{"formula": "As2NiO6", "sg": "P-31m", "xc": "DFT-PBEsol", "Voigt–Reuss–Hill shear modulus [GPa]": 90.60, "VRH Young's modulus [GPa]": 231.1, "second-order elastic constant C11 [GPa]": 380.1, "second-order elastic constant C12 [GPa]": 159.8, "second-order elastic constant C13 [GPa]": 80.88, "second-order elastic constant C33 [GPa]": 224.7}
{"formula": "NbMoRh6 intermetallic", "sg": "P-6m2", "xc": "SevenNet-0 (machine-learned potential)", "Voigt–Reuss–Hill shear modulus [GPa]": 56.27, "VRH Young's modulus [GPa]": 156.8, "second-order elastic constant C11 [GPa]": 315.8, "second-order elastic constant C12 [GPa]": 204.5, "second-order elastic constant C13 [GPa]": 200.4, "second-order elastic constant C33 [GPa]": 359.9}
{"formula": "CHf2N2Zr", "sg": "Imm2", "xc": "PET-OMAD-S (machine-learned potential)", "Voigt–Reuss–Hill shear modulus [GPa]": 157.6, "VRH Young's modulus [GPa]": 388.3, "VRH Poisson's ratio": 0.232, "polycrystalline P-wave velocity [km/s]": 6.282, "transverse wave speed cT in a polycrystalline solid [km/s]": 3.710, "θD from the mean sound velocity [K]": 537.5}
{"formula": "CoAuSn8 intermetallic", "sg": "C222", "xc": "SevenNet-0 (machine-learned potential)", "Voigt–Reuss–Hill shear modulus [GPa]": 9.40, "VRH Young's modulus [GPa]": 26.58}
{"formula": "scandium aluminum oxide ScAlO3", "sg": "R3c", "xc": "MACE-MPA-0 (machine-learned potential)", "Voigt–Reuss–Hill shear modulus [GPa]": 102.8, "VRH Young's modulus [GPa]": 259.0, "second-order elastic constant C11 [GPa]": 367.7, "second-order elastic constant C12 [GPa]": 159.9, "second-order elastic constant C13 [GPa]": 91.52, "second-order elastic constant C33 [GPa]": 249.0, "measured": "ScAlO3 (perovskite, Pnma): shear modulus = 140 GPa (isotropic aggregate value)"}
{"formula": "half-Heusler PtSnTh", "xc": "SevenNet-l3i5 (machine-learned potential)", "Voigt–Reuss–Hill shear modulus [GPa]": 24.72, "VRH Young's modulus [GPa]": 68.45, "second-order elastic constant C11 [GPa]": 141.3, "second-order elastic constant C12 [GPa]": 77.83, "second-order elastic constant C44 [GPa]": 20.89, "VRH Poisson's ratio": 0.385}
{"formula": "calcite-type InBO3", "sg": "R-3c", "xc": "DFT-PBEsol", "Voigt–Reuss–Hill shear modulus [GPa]": 71.92, "VRH Young's modulus [GPa]": 188.5, "second-order elastic constant C11 [GPa]": 320.2, "second-order elastic constant C12 [GPa]": 139.6, "second-order elastic constant C13 [GPa]": 114.4}
{"formula": "wurtzite HgTe", "sg": "P63mc", "xc": "PET-MAD-S 1.6+D3(BJ) (machine-learned potential)", "Voigt–Reuss–Hill shear modulus [GPa]": 13.07, "VRH Young's modulus [GPa]": 35.53, "second-order elastic constant C11 [GPa]": 60.53, "second-order elastic constant C12 [GPa]": 36.33, "second-order elastic constant C13 [GPa]": 27.02, "second-order elastic constant C33 [GPa]": 76.18, "measured": "HgTe (F-43m): shear modulus = 14.6 GPa (290 K, Hill average from single-crystal stiffnesses), Young's modulus = 39.4 GPa (290 K, Hill average from single-crystal stiffnesses)"}
{"formula": "copper sulfide Cu2S", "sg": "Fm-3m", "xc": "DFT-PBEsol", "Voigt–Reuss–Hill shear modulus [GPa]": 24.54, "VRH Young's modulus [GPa]": 68.63, "second-order elastic constant C44 [GPa]": 36.70, "transverse wave speed cT in a polycrystalline solid [km/s]": 1.953, "θD from the mean sound velocity [K]": 275.1, "measured": "Debye temperature = 145 K (superionic cubic)"}
{"formula": "indium aluminum arsenide In2AlAs3", "sg": "P3m1", "case": "constrained to the In2GaAs3 lattice", "xc": "SevenNet-0 (machine-learned potential)", "Voigt–Reuss–Hill shear modulus [GPa]": 20.99, "VRH Young's modulus [GPa]": 54.98, "second-order elastic constant C11 [GPa]": 80.86, "second-order elastic constant C12 [GPa]": 35.29, "second-order elastic constant C13 [GPa]": 30.57, "second-order elastic constant C33 [GPa]": 78.46}
{"formula": "lithium bismuth vanadium oxide Li2BiVO6", "sg": "R3", "xc": "PET-MAD-S 1.6+D3(BJ) (machine-learned potential)", "Voigt–Reuss–Hill shear modulus [GPa]": 61.51, "VRH Young's modulus [GPa]": 156.6, "second-order elastic constant C11 [GPa]": 199.9, "second-order elastic constant C12 [GPa]": 62.52, "second-order elastic constant C13 [GPa]": 70.70, "second-order elastic constant C33 [GPa]": 230.0}
{"formula": "B4P2AsSb", "sg": "R3m", "xc": "GFN1-xTB (tight binding)", "Voigt–Reuss–Hill shear modulus [GPa]": 115.6, "VRH Young's modulus [GPa]": 275.6, "second-order elastic constant C11 [GPa]": 318.4, "second-order elastic constant C12 [GPa]": 68.70, "second-order elastic constant C13 [GPa]": 58.02, "second-order elastic constant C33 [GPa]": 337.7}
{"formula": "Al2AsInP2", "sg": "Imm2", "xc": "GFN1-xTB (tight binding)", "Voigt–Reuss–Hill shear modulus [GPa]": 28.06, "VRH Young's modulus [GPa]": 73.90, "VRH Poisson's ratio": 0.317, "theoretical Vickers hardness (Hv, empirical model) [GPa]": 4.236, "polycrystalline P-wave velocity [km/s]": 5.322, "transverse wave speed cT in a polycrystalline solid [km/s]": 2.755}
{"formula": "RhCuAl2", "sg": "P2/m", "xc": "MACE-MPA-0 (machine-learned potential)", "Voigt–Reuss–Hill shear modulus [GPa]": 56.95, "VRH Young's modulus [GPa]": 151.0, "VRH Poisson's ratio": 0.326, "polycrystalline P-wave velocity [km/s]": 5.767, "transverse wave speed cT in a polycrystalline solid [km/s]": 2.931, "θD from the mean sound velocity [K]": 407.7}
{"formula": "calcium zinc oxide CaZnO2", "sg": "R-3m", "xc": "rigid-ion Morse (force field)", "Voigt–Reuss–Hill shear modulus [GPa]": 65.21, "VRH Young's modulus [GPa]": 169.6, "second-order elastic constant C11 [GPa]": 203.5, "second-order elastic constant C12 [GPa]": 113.5, "second-order elastic constant C13 [GPa]": 95.78, "second-order elastic constant C33 [GPa]": 262.2}
{"formula": "copper aluminum titanium oxide CuAlTi2O6", "sg": "R3", "xc": "MACE-MPA-0+D3(BJ) (machine-learned potential)", "Voigt–Reuss–Hill shear modulus [GPa]": 78.74, "VRH Young's modulus [GPa]": 209.0, "second-order elastic constant C11 [GPa]": 350.0, "second-order elastic constant C12 [GPa]": 189.2, "second-order elastic constant C13 [GPa]": 118.6, "second-order elastic constant C33 [GPa]": 286.8}